Calculated properties

ordered Cd0.25Hg0.25Zn0.5S (space group P3m1), (11-20) surface, slab thickness = 6.0 Å; HSE06@PBE; electron affinity: 3.93 eV
SrH4O3 (space group Pmc21), two-dimensional (2D) nanosheet, layer number N = 1; PBE+D3(BJ); electron affinity: 1.37 eV
Li3Al2GaO6 (space group P31m), (10-10) surface, slab thickness = 9.3 Å; DFT (r2SCAN); electron affinity: 3.61 eV
orthorhombic tridymite (SiO2) (space group C2221), (110) surface, 13.2 Å film; HSE06@PBE; electron affinity: 4.41 eV [observed: SiO2 (amorphous): electron affinity = 0.9 eV (298 K)]
NaAgClBr (space group R3m), (11-20) surface, 6.1 Å film; HSE06@PBE; electron affinity: 2.47 eV
BPS4 (space group I-4), (100) surface, 7.9 Å film; DFT-PBEsol; electron affinity: 3.53 eV
NaCuSe (space group P4/nmm), (100) surface, slab thickness = 8.1 Å; revPBE; electron affinity: 2.90 eV
ScGaN2 (space group P3m1), (11-20) surface, 5.0 Å film; PW91; electron affinity: 2.95 eV
CdGeI6 (space group P312), two-dimensional (2D) nanosheet, 3-layer slab; PBE+D3; electron affinity: 5.93 eV
MnTiI6 (space group R3), two-dimensional (2D) nanosheet, layer number N = 1; rev-vdW-DF2; electron affinity: 5.32 eV
Tl4HF3, two-dimensional (2D) nanosheet; DFT-PBE (remark: doubtful); electron affinity: 2.32 eV
Al2AsBi (space group P3m1), (11-20) surface, slab thickness = 6.4 Å; LAK; electron affinity: 4.28 eV